Calculated properties

[TASK] V_P near the interface of pseudomorphic In0.5Ga0.5P on GaAs(001), 6.3 Å into In0.5Ga0.5P from interface no. 1, site having 2 Ga and 2 In atoms as bonding partners (remark: one site in one model; a metastable level in HSE06; includes a wider rearrangement of the stack; the same calculation in HSE06 missed its lab check): transition level above valence band of GaAs (-2/-3) = 1.33 eV
[hybrid DFT (HSE06)] missing As atom near the interface of a HfO2 film on GaAs(110), 5.0 Å from interface 1 toward the GaAs bulk, top (110) GaAs/HfO2 boundary, bonds to 4 Ga (remark: one site in one model; a metastable level; the defect moves or rebonds away from this site; this method missed its lab check): transition level above valence band of GaAs (-2/-3) = 0.69 eV, transition level below conduction band of GaAs (-2/-3) = 0.56 eV, transition level above valence band of amorphous HfO2 (-2/-3) = 4.12 eV, transition level below conduction band of amorphous HfO2 (-2/-3) = 1.44 eV
[HISS] V_As–O complex near the interface of Al2O3 with As-terminated GaAs(001), 0.7 Å below the upper Al2O3/As-terminated GaAs(001) interface (interface 1), in the GaAs (remark: one site in one model; the same calculation in HSE06 missed its lab check): transition level above valence band of GaAs (+1/-1) = 0.78 eV